Within PET-OMat-S (machine-learned potential), HfPdBi (space group P$\bar{6}$2m) is found to have a lowest q = 0 optical phonon frequency ν$_{opt}$ (minus sign if imaginary) of -35.84 cm-1.